{"formula": "crystalline CaF2", "sg": "Fm-3m", "case": "etch reaction CaF2(s) + C2H6(g) → CaF(C2H5)(g) + HF(g)", "xc": "RPBE//r2SCAN+rVV10", "remark": "only r2SCAN+rVV10 has a lab check's verdict", "overall ΔE per removed atom [eV]": 6.07}
{"formula": "amorphous oxide with a metal composition of In:Ga:Zn = 4:1:1", "case": "O atom (neighbours Zn at 1.97 Å (which has 5 O), Ga at 1.97 Å (4 O), In at 2.19 Å (3 O), In at 2.22 Å (6 O); 3.6 Å from the defect) at an O vacancy (charge 0; the missing O was bonded to 3 In; nearest metals In at 1.5 Å, In at 2.3 Å, In at 2.8 Å, In at 3.8 Å and In at 3.9 Å), convolved with a 1 eV broadening function, energies calibrated on the observed peak of ZnO", "xc": "r2SCAN with half a core hole", "remark": "not checked against measurements; a learned potential made the glass; includes a lasting rearrangement of the glass", "σ_peak (O K-edge absorption, 1st of 3 peaks) [Mb]": 1.03, "oxygen K-edge photoabsorption cross section at peak 2 of 3 [Mb]": 1.16, "O K-edge XANES peak cross-section (peak 3 of 3) [Mb]": 0.60}
{"formula": "Si interstitial defect near the interface between SiO2 and the underlying Si3N4", "case": "2.3 Å into the amorphous Si3N4 from interface 1, bonded to 2 N at charge +2, bonded to 1 N + 3 Si at charge -2, Fermi level at the VBM of amorphous Si3N4, against Si", "xc": "HSE06", "remark": "one site in one model; includes a wider rearrangement of the stack; the defect moves or rebonds away from this site; not converged with the cell's size; not checked against measurements", "formation energy, charge state -2 [eV]": 8.63}
{"formula": "amorphous In-Zn oxide (In:Zn = 1:1)", "case": "Zn atom (bonded to 4 O; to 5 O without the defect; 2.32 Å from the defect) at an O vacancy holding one H (charge +1; as H on metal; the missing O was bonded to 1 In and 3 Zn; nearest metals Zn at 2.0 Å, In at 2.2 Å, Zn at 2.3 Å, In at 3.0 Å and Zn at 3.1 Å)", "xc": "r²SCAN", "remark": "such values missed their lab check; a learned potential made the glass; includes a lasting rearrangement of the glass", "⁶⁷Zn NMR quadrupolar coupling parameter C_Q [MHz]": 25.8, "quadrupole asymmetry parameter η": 0.75}
{"formula": "the reaction Ta(CH3O)4(NH)* → Ta(CH3O)3(NH)* + CH3O* on N-terminated ε-TaN(10-11)", "xc": "optB88-vdW//rev-vdW-DF2", "remark": "this method puts whole depositions too far uphill", "reaction energy with each species adsorbed separately [eV]": -1.15}
{"formula": "interstitial H in amorphous In-Mg oxide (In:Mg = 5:1)", "case": "mean over sites, Fermi level at the conduction band minimum, against ½H2", "xc": "HSE06 (relaxed in HSE06)", "remark": "a learned potential made the glass; not checked against measurements; some of its traps are shallow in r2SCAN, and may ionise in a larger cell", "formation energy of the defect in the -1 charge state [eV]": 0.95}
{"formula": "regular Si-O bonding site near the all-amorphous interface of La2O3 on SiO2", "case": "2.7 Å into the amorphous SiO2 from interface 1, total charge 0, reaction: Si-O + HCl → Si-Cl + H-O", "xc": "HISS + transition-state theory with a kT/h prefactor", "remark": "one path at one site in one model; may include a change elsewhere in the stack; not checked against measurements", "log10 of the zero-point-energy-corrected forward reaction frequency in Hz (s⁻¹) at 125 °C": -26.4, "log10 of the zero-point-energy-corrected forward reaction frequency in Hz (s⁻¹) at 400 °C": -10.1, "log10 of the backward rate constant in s⁻¹, including ZPE correction, at 125 °C": -33.3, "log10 of the backward rate constant in s⁻¹, including ZPE correction, at 400 °C": -14.2}
{"formula": "amorphous InGaZnO4 (cooled at 3 K/ps)", "case": "O atom (bonded to 2 In and 2 Zn; 3.62 Å from the defect) at an O vacancy with one H 4.4 Å away (charge +1; as H on metal; the missing O was bonded to 2 Ga and 1 Zn; the metals nearest to the vacant site are Ga at 1.8 Å, Ga at 2.0 Å, Zn at 2.7 Å, Zn at 2.9 Å and Zn at 3.2 Å)", "xc": "LAK on r2SCAN geometries", "remark": "such values missed their lab check; a learned potential made the glass", "NQCC C_Q for ¹⁷O [MHz]": -1.35}
{"formula": "ZrN (100) surface, bare before adsorption, with 1.2 × 10¹⁴ Br atoms/cm² adsorbed", "case": "removal of one surface atom as ZrBr(g), 0.84 nm² surface cell", "xc": "rev-vdW-DF2//r2SCAN+rVV10", "remark": "not checked against measurements; an upper bound", "E_rem, lowest value among the sites found, any ligands sourced from the surface [eV]": 9.08}
{"formula": "In2O3 (amorphous)", "case": "O atom (bonded to 4 In at 2.10 to 2.46 Å), quenched, defect-free, sample ID 7", "xc": "r2SCAN with semicore states", "remark": "such values missed their lab check; a learned potential made the glass", "NQCC C_Q for ¹⁷O [MHz]": -2.71}
{"formula": "Ta4N3", "sg": "I4/mmm, #139", "case": "Ir_i diffusion, rock-salt (B1) derivative with ordered vacancies", "xc": "r²SCAN", "Bader charge on Ir in the most stable configuration [e]": -1.58, "magnetic moment of the iridium atom in the minimum-energy configuration [μ_B]": 0, "ground-state relaxation volume [Å³]": 18.2, "closest Ir-Ta contact in the lowest-energy structure [angstrom]": 2.34}
{"formula": "OH-terminated α-cristobalite SiO2(101) with 4.9 single Si-OH groups per nm²", "case": "band of the O-H stretch of OH bonded to Al (2 modes per cell) at the reacting site before the step Al-O-H* + Hf(NMe2)4 → Al-O-Hf(NMe2)3* + HNMe2 (earlier: AlMe3 monomer binds at O-H and loses Me as CH4, then H2O replaces the grafted group's Me with OH, releasing CH4 (twice)), cell area 1.6 nm²", "xc": "PBEsol", "remark": "not checked against measurements; rough, from few k-points", "infrared band strength per cell, summed over the two in-plane axes [km/mol]": 68}